First-principles data

Calculations on Be2 Ca1 Te3 (space group Cc) with hybrid DFT (HSE06) yield a magnetization M of 0.00 μ_B/atom.
Calculations on Lu2 O5 Zr1 (space group Cmcm) with Boltzmann equation in r2SCAN yield a relative coherence contribution to the lattice thermal conductivity at 300 K (BTE, r2SCAN) of 2.38 %, a lattice thermal conductivity anisotropy ratio κ<sub>max</sub>/κ<sub>min</sub> at 300 K (BTE, r2SCAN) of 1.58, a smallest eigenvalue of the κ<sub>L</sub> tensor at 300 K (r2SCAN-BTE) of 8.70 W m⁻¹ K⁻¹, an average frequency-normalised phonon broadening at 300 K at the r2SCAN level of 1.7 % and an orientation-averaged phonon thermal conductivity at 300 K from r²SCAN Boltzmann transport calculations of 11.74 W m⁻¹ K⁻¹.
Calculations on Re2 S3 Se1 (space group P-1) with r2SCAN+rVV10 yield a K<sub>0</sub> of 57 GPa.
Calculations on Li2Ag5Cd5 (space group C2/m) with DFT (r2SCAN) yield a K<sub>0</sub> of 70 GPa.